Simulation summary

formula & symmetry & case & theory & remark & result \\
\hline
the reaction AlH(CH3)Cl* → Al(CH3)Cl* + H* on Al/Sc-terminated Al3Sc(111) & - & - & rev-vdW-DF2 & this method missed its lab check; the top lies below the separated reactants or products & activation barrier from the adsorbed reactant -0.02 eV; energy of the transition state relative to the gas-phase reactant -1.72 eV \\
gas-phase DEA reaction PtF3 + e⁻ → PtF2⁻ + F & - & - & ωB97M-V//ωB97X-D3(BJ) & not checked against measurements & thermochemical threshold energy at 0 K -0.88 eV \\
gaseous SnF4(AsH3) & - & name: (arsine)tetrafluorotin & ωB97M-V//ωB97X-D3(BJ) & - & As 4p share of the orbital emptied by vertical ionization 51 %; F 2p share of the orbital emptied by vertical ionization 27 %; H 1s share of the orbital emptied by vertical ionization 9 %; As 4s share of the orbital emptied by vertical ionization 8 %; root-mean-square radius of the orbital emptied by vertical ionization 1.9 Å \\
isolated neutral Na–Te diatomic system & - & lowest electronic state found, unrestricted calculation & scalar-relativistic r2SCAN & - & expectation value of S² (2.2 Å apart) 0.76; expectation value of S² (2.4 Å apart) 0.76 \\
missing O atom near the interface of amorphous Al2O3 with amorphous InGa3Zn2O8 & - & 0.8 Å into the amorphous InGa3Zn2O8 from interface 2, total charge +1, reaction: H in the O vacancy → the vacancy + H on a nearby anion & HSE06 + transition-state theory with a kT/h prefactor & one path at one site in one model; not checked against measurements & log10 of the zero-point-corrected forward rate per second (at 125 °C) -10.8; log10 of the zero-point-corrected forward rate per second (at 400 °C) -0.9; log10 of the zero-point-corrected reverse rate per second (at 125 °C) 3.0; log10 of the zero-point-corrected reverse rate per second (at 400 °C) 7.3 \\
unimolecular gas-phase decomposition of Mo(C4H6)(CO)4 to Mo(C4H6)(CO)3 + CO & - & ligand: butadiene & B2GP-PLYP-D3(BJ)//ωB97X-D3(BJ) & not checked against measurements & bond dissociation energy at 0 K 1.42 eV \\
amorphous SiO2 with F (rearranged, 5.5 HF adsorbed per nm²) & - & lateral cell area of 1.45 nm² & HSE06//r2SCAN+rVV10 & a rebuilt layer, which a real surface needn't reach; one patch of a glass that a learned potential made & highest occupied level of the slab's upper half (relative to vacuum) -9.52 eV; lowest unoccupied level of the slab's upper half (relative to vacuum) -2.12 eV \\
breaking of the Si–O bond by an aqueous HF2⁻ ion in a Si(OSiH3)2(NH2)-OSiH3 cluster representing silicon oxynitride & - & 3 extra explicit H2O, [etchant] = 1 M, associative pathway & ωB97M-V/C-PCM//B3LYP-D4 & this method missed its lab check; the change with temperature is unreliable; probably overstates the barrier, as another protonated group would leave first & log10 of the Eyring rate per bond in s⁻¹ (80 °C, 1 mol/L of etchant) 1.8 \\
free pair of neutral ruthenium atoms & - & lowest state found, classical two-body scattering using the repulsive portion of V(R), COM collision energy & scalar-relativistic CCSD(T) & not checked against measurements; less sure, as one determinant describes the pair poorly & momentum-transfer cross section (at 100 eV) 4.42 Å²; momentum-transfer cross section (at 300 eV) 3.00 Å²; momentum-transfer cross section (at 1000 eV) 1.79 Å²; momentum-transfer cross section (at 3000 eV) 0.969 Å² \\
a Si dangling bond (backed by two N and one O) near the interface of Si4O5N2 on Si(001) & - & 1.9 Å into the amorphous Si4O5N2 from interface 1, total charge 0, reaction: Si-H + HCl → Si-Cl + H2 & r2SCAN + transition-state theory with a kT/h prefactor & one path at one site in one model; not checked against measurements & log10 of the zero-point-corrected forward rate per second (at 125 °C) -8.9; log10 of the zero-point-corrected forward rate per second (at 400 °C) 0.2; log10 of the zero-point-corrected reverse rate per second (at 125 °C) -14.3; log10 of the zero-point-corrected reverse rate per second (at 400 °C) -2.9 \\
PdBi & Cmc21 & r2SCAN structure, axes b < a < c & r2SCAN+SOC & - & product ρλ of resistivity and mean free path (constant mean free path, along a) 14.7 ×10⁻¹⁶ Ω m²; product ρλ of resistivity and mean free path (constant mean free path, along b) 14.7 ×10⁻¹⁶ Ω m²; product ρλ of resistivity and mean free path (constant mean free path, along c) 18.6 ×10⁻¹⁶ Ω m²; product ρλ of resistivity and mean free path (constant mean free path, from the conductivity's mean over directions) 15.8 ×10⁻¹⁶ Ω m² \\
one added water molecule (whole or as two hydroxyls) in amorphous Ga-Zn oxide (Ga:Zn = 2:1) & - & at a site beside a void where it rests at charge 0 as two hydroxyls, with O bonded to Ga at 1.87 Å, Zn at 2.12 Å, and O bonded to Ga at 1.92 Å, Zn at 2.05 Å, Zn at 2.16 Å & DFT-r2SCAN & a learned potential made the glass; not checked against measurements, and a related check on crystals missed; one site in one model; includes a lasting rearrangement of the glass & energy as two hydroxyls less that as the whole molecule -0.23 eV \\
gas-phase reaction Al(Me-amd)(CH3)2 → Al(CH3NC(CH3)NCH2)(CH3)2 + H & - & Me-amd: N,N'-dimethylacetamidinate & PBE0-D3(BJ) & not checked against measurements & reaction enthalpy at 298 K 347.6 kJ/mol; reaction entropy at 298 K and 1 bar 106 J/(mol K) \\
gaseous ZnCl(OH) & - & name: chloro(hydroxo)zinc & PBE0-D3(BJ)//ωB97X-D3(BJ) & not checked against measurements & vertical ionization energy 10.92 eV; adiabatic ionization energy 10.93 eV; adiabatic electron affinity 0.71 eV; anion vertical detachment energy 2.12 eV \\
the first intermediate in the aqueous cleavage of the Si-N bond of SiF3-N(SiH3)2 (a cluster model of silicon nitride) by NH2O⁻ & - & 3 further explicit waters, etchant at 1 mol/L, associative path; at this point: adduct & ωB97M-V/SMD//B3LYP-D4 & - & Si-N Wiberg bond order (bond to the leaving group) 0.76; intrinsic atomic orbital charge on the central Si 1.94 e; intrinsic atomic orbital charge on the leaving N -1.33 e \\
reaction RuCp2* → Ru(Cp)* + (Cp)* on Ru(10-15) & - & - & rev-vdW-DF2 & DFT didn't follow the whole path & Ru-C distance in the transition state (breaking bond) 2.78 Å; magnitude of the transition state's imaginary frequency (rigid slab) 57 cm-1; net Bader charge on the adsorbate in the transition state -0.82 e; zero-point correction to the forward barrier -0.01 eV \\
monoclinic ZrO2 & - & ruthenium-on-zirconium substitution, N↑ − N↓ equivalent to 2 μB at q = +2 and 3 μB at q = +1 & HISS & the spin is unsure; a lower electronic state was found; such values missed their lab check & emission width at 0 K (electron capture at charge +2) 0.59 eV \\
P at the Σ9 (114)[1-10] symmetric tilt grain boundary in bcc Mo & - & substituting for Mo, 4.75 solute atoms per nm² & PBEsol + Landauer transport & the same calculation in r2SCAN missed its lab check on pure metals' clean boundaries; may not be converged & specific resistance added to the clean boundary's 0.34 fΩ m²; specific resistance 1.18 fΩ m²; mean electron reflection probability 59.9 %; Landauer conductance per area 0.5081 ×10¹⁵ S/m² \\
Al(CH3)Cl2(ads) → AlCl2(ads) + CH3(ads) on Cu(111) & - & - & rev-vdW-DF2 & this method puts whole depositions too far uphill & reaction energy (each species adsorbed separately) 0.52 eV \\
rutile-based superlattice of TiO2 and SiO2 layered parallel to the (100) plane & - & period of 7 + 1 cation planes, zero-stress cell, P2/m symmetry, axes of the ideal rutile cell, single domain, constant strain, T = 0 K & r2SCAN+rVV10 with PBEsol's Born charges and ε∞ & this method missed its lab check; undoped rutile TiO2 comes out much too soft & lowest principal static permittivity 64.1; middle principal static permittivity 103; highest principal static permittivity 199 \\
the gas-phase dissociation RhMeCl2 → RhMeCl + Cl & - & - & ωB97M-V//ωB97X-D3(BJ) & not checked against measurements; a ground state's spin is unsure & bond dissociation energy at 0 K 2.86 eV \\
a-InZnO (In:Zn = 1:5) & - & O atom (bonded to 1 In and 3 Zn; 3.12 Å from the defect) (the higher in shift of 2 such) at an O vacancy (charge 0; the missing O was bonded to 3 In; nearest metals In at 1.8 Å, In at 1.9 Å, In at 2.3 Å, Zn at 3.1 Å and Zn at 3.2 Å) & DFT-r2SCAN & not checked against measurements; a learned potential made the glass; with the core hole its sign may differ & initial-state O 1s binding-energy shift (relative to its element's mean in the defect-free film) 0.13 eV; initial-state O 1s binding-energy shift (relative to the same atom without the defect) -0.02 eV \\
bare Co(0001) & - & full inhibitor layer of butanethiol (bound by BuSH → C4H9S* + ½ H2), 1.47 nm² cell, 6.1 molecules per nm² & r2SCAN+rVV10 & - & mean length of the S-Co bonds to the surface 2.28 Å; mean Bader charge of a molecule's largest adsorbed fragment -0.45 e; change in the cell's dipole moment from the uninhibited surface (positive if its positive end points outward) 1.66 e Å \\
an adatom of Pt on free-standing monolayer 2H-MoTe2 & - & - & DFT-HSE06 & the same atoms are lower as another defect; a hybrid suits the metal reservoir poorly; not checked against measurements & formation energy when neutral (from fcc Pt) 2.03 eV \\